Compound, System, Functional, Remark, Bader partial charge of yttrium [e], QTAIM atomic volume of Y [Å^3], Magnetic moment of Y [Bohr magnetons], First-neighbour distance of the Y atom [angstrom]
substitutional Y on the Zr site in amorphous Zr₄₁Si₁₁N₄₈, "mean across local environments, one per site", r2SCAN, a learned potential made the glass, 1.90, 13.6, 0, 2.25